First-principles data

With the study of doping limits (r2SCAN, against HSE06's band edges), we obtain for Rb$_{2}$MgZn$_{2}$Sn$_{2}$S$_{8}$ (C2) a p-type Fermi-level pinning energy above the valence-band maximum of 0.90 eV, an n-type dopability limit below the conduction-band minimum (CBM) of 1.04 eV and a lower of the n-type and p-type doping limits of 0.90 eV.

With the study of doping limits (r2SCAN, against HSE06's band edges), we obtain for arsenic anhydride (C2/c) a p-type Fermi-level pinning energy above the valence-band maximum of 1.59 eV and an n-type dopability limit below the conduction-band minimum (CBM) of -0.74 eV.

With the study of doping limits (r2SCAN+rVV10, against HSE06's band edges), we obtain for ordered SiSe$_{0.5}$S$_{1.5}$ (C2) a p-type Fermi-level pinning energy above the valence-band maximum of -0.73 eV, an n-type dopability limit below the conduction-band minimum (CBM) of -0.72 eV and a max(n-type doping limit below CBM, p-type doping limit above VBM) of -0.72 eV.

With the study of doping limits (r2SCAN, against HSE06's band edges), we obtain for LiSiSe$_{2}$ (P$\bar{1}$) a p-type Fermi-level pinning energy above the valence-band maximum of 0.59 eV, an n-type dopability limit below the conduction-band minimum (CBM) of 0.67 eV and a lower of the n-type and p-type doping limits of 0.59 eV.

With the study of doping limits (r2SCAN+rVV10, against HSE06's band edges), we obtain for half-Heusler TaIrSn a p-type Fermi-level pinning energy above the valence-band maximum of -0.07 eV and an n-type dopability limit below the conduction-band minimum (CBM) of -0.18 eV.

With the study of doping limits (r2SCAN, against HSE06's band edges), we obtain for ditantalum pentoxide (Pmmn) a p-type Fermi-level pinning energy above the valence-band maximum of 1.31 eV and an n-type dopability limit below the conduction-band minimum (CBM) of -0.06 eV.

With the study of doping limits (r2SCAN, against HSE06's band edges), we obtain for sodium metaantimonite (C2/c) a p-type Fermi-level pinning energy above the valence-band maximum of 0.87 eV, an n-type dopability limit below the conduction-band minimum (CBM) of 0.18 eV and a lower of the n-type and p-type doping limits of 0.18 eV.

With the study of doping limits (r2SCAN, against HSE06's band edges), we obtain for Li$_{3}$Ga$_{5}$N$_{6}$ (R3m) a p-type Fermi-level pinning energy above the valence-band maximum of 1.74 eV, an n-type dopability limit below the conduction-band minimum (CBM) of 0.74 eV and a lower of the n-type and p-type doping limits of 0.74 eV.

Calculations on NaMg3Ga3Te8 (P-4) with the study of doping limits (r2SCAN, against HSE06's band edges) yield a p-type Fermi-level pinning energy above the valence-band maximum of 0.89 eV, an n-type dopability limit below the conduction-band minimum (CBM) of 0.68 eV and a lower of the n-type and p-type doping limits of 0.68 eV.

With the study of doping limits (r2SCAN, against HSE06's band edges), we obtain for Hf2N2Se (P-3m1) a p-type Fermi-level pinning energy above the valence-band maximum of -0.13 eV and an n-type dopability limit below the conduction-band minimum (CBM) of -1.00 eV.

Calculations on ordered In$_{1.5}$Ga$_{0.5}$O$_{3}$ (R3) with the study of doping limits (r2SCAN, against HSE06's band edges) yield a p-type Fermi-level pinning energy above the valence-band maximum of 1.22 eV and an n-type dopability limit below the conduction-band minimum (CBM) of -1.59 eV.

Calculations on SnGe9 (P21) with the study of doping limits (r2SCAN, against HSE06's band edges) yield a p-type Fermi-level pinning energy above the valence-band maximum of -1.59 eV and an n-type dopability limit below the conduction-band minimum (CBM) of -2.12 eV.

With the study of doping limits (r2SCAN+rVV10, against HSE06's band edges), we obtain for ordered Ga$_{0.5}$Al$_{0.5}$Te (R3m) a p-type Fermi-level pinning energy above the valence-band maximum of -0.72 eV.

With the study of doping limits (r2SCAN, against HSE06's band edges), we obtain for IrPS (P2$_{1}$3) a p-type Fermi-level pinning energy above the valence-band maximum of 0.28 eV and an n-type dopability limit below the conduction-band minimum (CBM) of -0.10 eV.

With the study of doping limits (r2SCAN+rVV10, against HSE06's band edges), we obtain for CuAsS$_{2}$ (Pnma) a p-type Fermi-level pinning energy above the valence-band maximum of -0.39 eV and an n-type dopability limit below the conduction-band minimum (CBM) of 0.59 eV.

Calculations on SrCu$_{2}$GeSe$_{4}$ (P3$_{1}$21) with the study of doping limits (r2SCAN, against HSE06's band edges) yield a p-type Fermi-level pinning energy above the valence-band maximum of -0.10 eV and an n-type dopability limit below the conduction-band minimum (CBM) of 0.95 eV.